Calculated properties

Cleavage through a sheet of Se on Mo sites in the (100) plane of Mo (Im-3m) (2.52 Se per nm² or 1 per 4 primitive cells of the plane, neutral cell, cut between atomic planes 1.58 Å apart) was studied in r²SCAN (remark: this method missed its lab check; r2SCAN probably overstates the clean faces' magnetism), where its change in the relaxed work of separation per Se atom (its segregation energy from the crystal to the new surface, negative if it embrittles) equals -3.23 eV and its relative change in the relaxed work of separation (from the pure crystal's) equals -19.1 %. Within PBEsol on rescaled r2SCAN geometries, cleavage fracture on a (100) plane decorated with Se_Cu substitutional defects in Cu (copper) (Fm-3m) (selenium sheet concentration 3.92/nm², equivalent to 1 in every 4 primitive planar cells, neutral supercell, split at an interlayer distance of 1.79 Å) (remark: the same calculation in r2SCAN missed its lab check) is found to have a change in the relaxed work of separation per Se atom (its segregation energy from the crystal to the new surface, negative if it embrittles) of -1.65 eV and a relative change in the relaxed work of separation (from the pure crystal's) of -28.6 %. Within RPBE on rescaled r2SCAN geometries, cleavage fracture on a (111) plane decorated with Se_Ir substitutional defects in Ir (iridium) (Fm-3m) (selenium sheet concentration 3.91/nm², equivalent to 1 in every 4 primitive planar cells, neutral supercell, split at an interlayer distance of 2.22 Å) (remark: the same calculation in r2SCAN missed its lab check) is found to have a change in the relaxed work of separation per Se atom (its segregation energy from the crystal to the new surface, negative if it embrittles) of -2.58 eV and a relative change in the relaxed work of separation (from the pure crystal's) of -38.1 %.